When the aqueous equilibrium [Y(H2O)8]³⁺ + F⁻ ⇌ [YF(H2O)7]²⁺ + H2O is calculated with ωB97M-V/SMD//B3LYP-D4 with no outer waters (remark: this method missed its lab check; the method's mean absolute error on like measurements is 8.1 log units), the log10 of the stability constant at 25 °C is 18.3 and the standard free energy of reaction (ΔG°_r, 25 °C) is -104.5 kJ/mol. We ran HSE06 on wurtzite Zn0.67Mg0.33O with Ga on 12.5% of the cation sites and compensating vacancies on 6.25% of the cation sites (stress-free, one quasi-random Zn23Mg16Ga6O48 cell) (remark: not checked against measurements) and found that its static dielectric tensor component ε11 = ε22 at constant strain (3 ∥ c) is 6.98 and its static k value along c at fixed strain is 9.40. We ran r2SCAN+rVV10 on Li adatom on free-standing 1L 1H-MoSe2 with one V_Mo point defect (remark: not checked against measurements; the atom falls into the opening, which then holds it; a hop in from further out wasn't calculated; leaving the opening costs more) and found that its penetration barrier through the sheet from the landing site is 0.00 eV. When polar orthorhombic (Pca21) HfO2 with uncompensated vacancies on 3.12% of the O sites ((111) film at +2% biaxial strain, Hf32O62 cell, single domain, axis 1 the long one and 3 along the polarization as counted from fluorite) is calculated with LDA (remark: not checked against measurements), the e33 is -1.60 C/m², the e31 is -1.63 C/m², the e32 is -1.42 C/m², the e15 is -0.24 C/m² and the e24 is 0.75 C/m². We ran r2SCAN+rVV10 on AlMe3 adsorbed on Si0.5Ge0.5(100)-(2×1), with one H on each dimer atom (adsorbed as the whole molecule, 0.82 per square nanometre) (remark: not checked against measurements; one random arrangement of the alloy; at best metastable, as a reacted form is lower in r2SCAN+rVV10) and found that its ΔE_ads relative to ½ Al2(CH3)6(g) is 0.01 eV. We ran LDA on vacancy-containing ZrO2, antipolar o-phase (Pbca), 1.56% of O lattice sites unoccupied without compensation (σ = 0, Zr32O63 supercell) (remark: not checked against measurements) and found that its shortest edge length of the pseudo-cubic unit cell is 4.987 Å, its pseudocubic lattice parameter bpc, with apc ≤ bpc ≤ cpc is 5.020 Å and its longest pseudocubic lattice parameter is 5.212 Å. When a substitutional tantalum impurity at the gallium site (Ta_{Ga}) in gallium phosphide (GaP) (uncharged, 2 unpaired e⁻) is calculated with r2SCAN + T-matrix and Boltzmann transport (remark: this method missed its lab check; leaves out scattering by the defect's spin or reorientation), the concentration of defects at which the phonon thermal conductivity at 300 K falls by 10% is 1.7e+18 per cm³ and the concentration of defects at which the phonon thermal conductivity at 300 K falls by 50% is 3.4e+19 per cm³. We ran PBEsol ΔSCF on HSE06 geometries on a Si atom (bonded to 3 Si at 2.38 to 2.40 Å; 0.0 Å from the defect's centre; 0.6 Å into the Si from the interface) at a Si dangling bond (backed by three Si) (charge -1; 0.6 Å into the Si from the interface) in a stack of SiO2 on Si(001) (model 3) (remark: atoms' shifts narrowly missed their lab check; one small model of the interface; the frozen core made Si's shifts 12% too large in test molecules) and found that its BE(Si 2p) − mean BE(Si 2p inside defect-free Si) is -1.19 eV, its initial-state Si 2p CLS vs. the mean line of the defect-free Si interior is -1.09 eV and its final-state contribution to the Si 2p core-level shift relative to the mean line inside defect-free Si is -0.10 eV. When the Si-O bond-breaking step in wet etching of low-k SiCOH (modeled by the Si(CH3)3-OH cluster) by HF in water (3 extra explicit H2O, [etchant] = 1 M, direct route, no adduct) is calculated with r2SCAN-D4/SMD//B3LYP-D4 (remark: this method missed its lab check; the change with temperature is unreliable), the log10(k_Eyring/s⁻¹) per bond at 80 °C with 1 mol/L etchant is -2.8. We ran r2SCAN+rVV10 on the band of the rock of NH2 bonded to Si (mixed with the Si-N stretch of NH2 bonded to Si; motion of the slab's own bonds; the higher in wavenumber of 2 such; 6 modes per cell) at the reacting site after the step N-MoF5* + NH3 → N-MoF4(NH2)* + HF (earlier: MoF6 binds at N-H and loses F as HF; one surface proton had also moved) on β-Si3N4(0001) with 6.0 NH2 and 6.0 NH per nm² (1.5 nm² cell) (remark: such values missed their lab check in r2SCAN+rVV10; the product may have lower forms; less sure, as it couples to atoms that were held) and found that its minimum harmonic wavenumber among the band's modes is 853 1/cm and its highest harmonic frequency in the band is 903 1/cm. We ran r2SCAN-D4/SMD//B3LYP-D4 with 12 explicit outer waters on the anation of [MnF3(H2O)3]⁻ by F⁻ to [MnF4(H2O)2]²⁻ in aqueous media (leaving group H2O) (remark: the same calculation in ωB97M-V/SMD missed its lab check; the method's mean absolute error on like measurements is 1.9 log units) and found that its log10 of the stability constant at 25 °C is -1.8. We ran harmonic transition-state theory on r2SCAN+rVV10//rev-vdW-DF2 on the reaction HCN* → CH* + N* on Co/Si-terminated CoSi(100) (remark: the same calculation in rev-vdW-DF2 missed its lab check on barriers; the energy of spin polarization is rev-vdW-DF2's; the slab's lower magnetic state isn't used) and found that its log₁₀(k_−1/s⁻¹), reverse step, per site with θ = 1 for each reacting adsorbate, T = 300 °C is 1.1. When an In atom (neighbours O at 2.11, 2.17, 2.18 and 2.27 Å; H at 1.81 Å; nearest metal Zn at 3.00 Å; 1.81 Å from the defect) at an O vacancy holding two H (charge 0; as two H on metals; the missing O was bonded to 4 In; nearest metals In at 2.1 Å, In at 2.3 Å, In at 2.3 Å, In at 2.5 Å and Zn at 3.5 Å) in reduced-density amorphous InGaZnO4 (ρ = 5.53 g cm⁻³) is calculated with r2SCAN (remark: not checked against measurements; a learned potential made the glass; the structure isn't a minimum in HSE06; with the core hole its sign may differ), the In 1s binding energy shift without final-state effects, relative to the In average in the defect-free film is 0.29 eV and the initial-state In 1s core-level binding energy shift relative to the same atom in the defect-free structure is -0.10 eV. When an As dangling bond (backed by one Al, one Ga and one In) near the interface of Al2O3 on As-terminated In0.5Ga0.5As(001) (1.1 Å into the In0.5Ga0.5As from interface 1, the upper As-terminated (001) face of In0.5Ga0.5As against Al2O3, total charge +1, reaction: As-H → bare As + H in a nearby bond) is calculated with HISS + transition-state theory with a kT/h prefactor (remark: one path at one site in one model; the bonds that change differ from those named; may include a change elsewhere in the stack; not checked against measurements), the log10 of the backward rate constant in s⁻¹, including ZPE correction, at 125 °C is 2.5 and the log10 of the backward rate constant in s⁻¹, including ZPE correction, at 400 °C is 7.0. When substitutional P at the Ir site of the Σ5 (310)[001] symmetric tilt grain boundary in CsCl-type IrAl (one impurity atom per 0.85 nm²) is calculated with RPBE (remark: not checked against measurements), the Rice-Wang ΔW_sep per solute, no solute migration to a better surface site after cleavage (< 0 embrittling) is -0.79 eV. We ran B2GP-PLYP-D3(BJ)//ωB97X-D3(BJ) on gaseous RhI4⁻ (singlet, anion of: rhodium tetraiodide) (remark: a ground state's spin is unsure) and found that its ΔE(singlet → triplet) excluding zero-point energy is 0.33 eV. When gaseous Rh(C5Me5)(CO)⁻ (doublet, anion of: carbonyl(pentamethylcyclopentadienyl)rhodium) is calculated with ωB97X-D3(BJ), the zero point energy (ZPE) is 6.229 eV. When bond scission in CNH* to give NH* and a carbon adatom on the Si-terminated IrSi(011) facet (axes ordered b < a < c) is calculated with rev-vdW-DF2, the C-N bond length in the transition state (breaking bond) is 2.20 Å, the magnitude of the imaginary frequency at the transition state in the rigid-slab approximation is 225 1/cm, the Q_ads^TS (Bader, net) is -1.23 e and the E_ZPE(TS) − E_ZPE(IS) is -0.09 eV. We ran rev-vdW-DF2 on the elementary step cyclo[C(CHCH)CCHCHCHCH]* + O* -> cyclo[C(CCH)CCHCHCHCH]* + OH* on the Ru(10-15) surface (remark: this method missed its lab check) and found that its ETS − EIS, with the reactants adsorbed separately as the initial state is 1.37 eV. We ran CCSD(T)//ωB97X-D3(BJ) on H⁻ production by DEA to gas-phase CHF2CHF2 with CHF2CF2 as the neutral fragment (parent molecule: 1,1,2,2-tetrafluoroethane) (remark: not checked against measurements) and found that its thermodynamic threshold (T = 0 K) is 3.70 eV. When an ordered monolayer of the thiol C12H26S (R-SH → RS* + H*, R = dodecyl, H* on a surface anion) on bare monoclinic HfO2(-111) (4.58 molecules per nm², 2 per cell) is calculated with rev-vdW-DF2 (remark: protons moved, so the layer isn't quite the equation's product), the gauche defect count of the molecular tails is 0 per cell, the number of adsorbate–surface bonds averaged over the molecules is 1 per molecule and the avg. bond length, adsorbate S to substrate Hf is 2.76 Å. We ran rev-vdW-DF2 on the decomposition of adsorbed Al(N(CH3)2)2Cl to adsorbed Al(N(CH3)2)2 and an adsorbed Cl atom on the Al-terminated (001) surface of θ-CuAl2 (remark: this method missed its lab check) and found that its barrier height from the adsorbed reactant to the transition state is 0.86 eV and its transition-state level on the energy profile, with the gas-phase reactant as zero is -1.93 eV. We ran ωB97X-D3(BJ) on gaseous TiH(NHMe)3⁺ (doublet, rearranged, cation of: hydridotris(methylamido)titanium) and found that its charge on the Ti atom from Hirshfeld population analysis (HPA) is 0.64 e and its Hirshfeld atomic spin population of titanium is 0.98. We ran r2SCAN on an extra Ru atom in amorphous W2N (relaxed from the largest voids, mean over sites) (remark: this method missed its lab check; a learned potential made the glass; a lower path may be missing; single hops understate the barrier to diffusion) and found that its lowest single-hop migration barrier is 1.82 eV and its insertion energy at the transition state of the easiest hop, with respect to bulk Ru is 2.05 eV. We ran LDA on (Al,Sc):Hf0.5Zr0.5O2, tetragonal P42/nmc, 6.25% Al plus 6.25% Sc cation-site substitution with compensating vacancies on 3.12% of O sites (fully relaxed, single Hf14Zr14Al2Sc2O62 SQS) (remark: the same calculation in r2SCAN+rVV10 missed its lab check; a more distorted form of the stress-free polar phase is lower; the tetragonal cell is distorted, and is tetragonal only on average) and found that its energy relative to the polar orthorhombic Pca2_1 phase is -31.5 meV per formula unit. We ran PBEsol + Boltzmann transport with a constant mean free path on BaMgSi in P4/nmm (r2SCAN structure) (remark: not checked against measurements) and found that its three-axis-averaged transverse orbital Δρ/ρ(0) at Bℓ = 100 T nm (ℓ the mean free path) is 3.2 %, its three-axis-averaged transverse orbital Δρ/ρ(0) at Bℓ = 1000 T nm (ℓ the mean free path) is 86 %, its relative resistivity change from orbital motion in a longitudinal magnetic field, averaged over three axes at Bℓ = 100 T nm is 1.1 % and its relative resistivity change from orbital motion in a longitudinal magnetic field, averaged over three axes at Bℓ = 1000 T nm is 13 %. We ran r2SCAN on r2SCAN+rVV10 geometries on an O atom (bonded to 3 Mo of the surface; one of 2 alike) of reacted RuO4 (split into ORu (on Mo) and 3 × O (on Mo)) on bare (110)-oriented molybdenum surface (surface concentration Γ = 0.89 nm⁻²) (remark: other products may be lower) and found that its net Bader charge of the oxygen atom in the ground state is -1.09 e, its Bader charge on O in the core-hole state, including the charge of the hole is -0.76 e, its change in adsorbate Bader electron population from the ground state to the core-hole state (overestimates electron transfer) is 0.70 and its range of initial-state O 1s core-level shifts among like atoms (max − min) is 0.07 eV. When indium and tantalum co-doped Hf0.5Zr0.5O2, monoclinic P21/c polymorph, 3.12% and 3.12% of cation sites respectively (fully relaxed, single Hf15Zr15InTaO64 SQS) is calculated with LDA (remark: not checked against measurements), the shortest edge length of the pseudo-cubic unit cell is 5.064 Å, the pseudocubic lattice parameter bpc, with apc ≤ bpc ≤ cpc is 5.158 Å and the longest pseudocubic lattice parameter is 5.226 Å. We ran HSE06 + Boltzmann transport with a constant mean free path on Ta3Al2C in P4132 (r2SCAN structure) (remark: not checked against measurements) and found that its three-axis-averaged transverse orbital Δρ/ρ(0) at Bℓ = 100 T nm (ℓ the mean free path) is 4.4 %, its three-axis-averaged transverse orbital Δρ/ρ(0) at Bℓ = 1000 T nm (ℓ the mean free path) is 160 %, its relative resistivity change from orbital motion in a longitudinal magnetic field, averaged over three axes at Bℓ = 100 T nm is 1.7 % and its relative resistivity change from orbital motion in a longitudinal magnetic field, averaged over three axes at Bℓ = 1000 T nm is 23 %. When the gas-phase reaction Co(iPr-amd)2 + H2 → CoH(iPr-amd) + HiPr-amd (iPr-amd: N,N'-diisopropylacetamidinato) is calculated with PBE0-D3(BJ), the imaginary frequency of the transition state (absolute value) is 659 1/cm, the transition-state H-H bond length (bond being broken) is 0.937 Å, the breaking Co-N bond length in the transition state is 2.691 Å, the transition-state N-H bond length (bond being formed) is 1.471 Å and the transition-state Co-H bond length (bond being formed) is 1.766 Å. When a substitutional arsenic impurity at the carbon site (As_{C}) in 4H-SiC (4H polytype, C(h) site, q = +1, no phonon-carrier scattering, directionally averaged) is calculated with HSE06 (partly with r2SCAN force constants) + T-matrix and Boltzmann transport (remark: the same calculation in r2SCAN missed its lab check on dopants that give free carriers; the defect's scattering is probably a little low), the concentration of defects at which the phonon thermal conductivity at 300 K falls by 10% is 2.3e+18 per cm³ and the concentration of defects at which the phonon thermal conductivity at 300 K falls by 50% is 5.5e+19 per cm³. When dicarbonyl(methylcyclopentadienyl)(nitrosyl)molybdenum adsorbed on a full inhibitor layer of acetylacetone (enol) (bound by Hacac + OH* → C5H7O2* + H2O; 3.6 per nm²), less one molecule per cell, on non-crystalline Al2O3 with 7.2 surface OH groups per square nanometer (supercell area of 1.11 nm²) is calculated with rev-vdW-DF2//r2SCAN+rVV10 (remark: not checked against measurements; one patch of a glass that a learned potential made; the slab has a lower form), the energy of molecular adsorption, with negative values meaning bound is -0.58 eV.